DFT results

Formula; Functional; Remark; Ru-L bond length (L bound through I) [Å]; Intrinsic atomic orbital charge on the central Ru [e]; QTAIM atomic charge q(Ru) at the central atom [e]
gaseous RuI2; PBE0-D3(BJ); spin-orbit coupling is treated only roughly; 2.556; 0.75; 0.74